Simulation summary

When an O atom (neighbours In at 2.10 Å (which has 5 O), In at 2.12 Å (5 O), In at 2.13 Å (5 O); 2.85 Å from the defect) at an O vacancy (charge +2; the missing O was bonded to 1 In, 1 Ga and 1 Zn; nearest metals Zn at 2.3 Å, In at 2.6 Å, Ga at 2.7 Å, Zn at 3.2 Å and In at 3.4 Å) in InGaZnO4 with an amorphous structure is calculated with r2SCAN ΔSCF (remark: not checked against measurements; a learned potential made the glass; without the cell's charged background, about 0.2 eV higher per unit of positive charge), the ΔE_B(O 1s) with respect to the pristine-film O average is 0.10 eV.
We ran r2SCAN ΔSCF on HSE06 geometries on an O atom (bonded to 1 Si at 1.62 Å and 1 Hf at 2.03 Å with an angle of 124°; 2.9 Å from the defect's centre; 0.8 Å into the amorphous HfO2 from the SiO2/HfO2 interface nearest the channel's upper face) at an O vacancy (charge 0; 1.6 Å into the amorphous SiO2 from the SiO2/HfO2 interface nearest the channel's upper face) in a stack of film of HfO2 on SiO2-covered Si(110) (remark: atoms' shifts narrowly missed their lab check; one small model of the interface; includes this model's interface dipole) and found that its O 1s binding energy shift with respect to the average peak position within the amorphous SiO2 on top of the channel without the defect is -1.14 eV.
We ran r2SCAN ΔSCF on r2SCAN+rVV10 geometries on an O atom (in C2H7O2Si; bonded to O and Si) of the adsorbed product of the step O-SiMe2(NMe2)* + H2O2 → O-SiMe2(OOH)* + HNMe2 (earlier: SiMe2(NMe2)2 binds at O-H and loses NMe2 as HNMe2) on α-cristobalite SiO2(101) surface with 4.9 single silanol groups per nm² (at a coverage of 0.61/nm²) (remark: not checked against measurements; the product may have lower forms; less sure, as electrons probably drifted into a level that the hole pulls down) and found that its O 1s XPS chemical shift vs. O bonded to both H and O in the free H2O2 molecule is -2.06 eV and its final-state (screening) part of the O 1s shift (relative to O bonded to H and O in gaseous H2O2) is -1.87 eV.
We ran RPBE ΔSCF on r2SCAN+rVV10 geometries on an O atom (in CO; bonded to C) of reacted Mo(CO)6 (split into C5MoO5 (on Mo and O) and CO (on Mo)) on p(2×1)-O/Mo(110) (0.5 ML, threefold hollow) (at a coverage of 0.89/nm²) (remark: not checked against measurements; other products may be lower) and found that its core-level shift (CLS) of O 1s, after addition of the surface's pre-adsorption work function, with respect to O bound to C in the free hexacarbonylmolybdenum(0) molecule is -3.31 eV.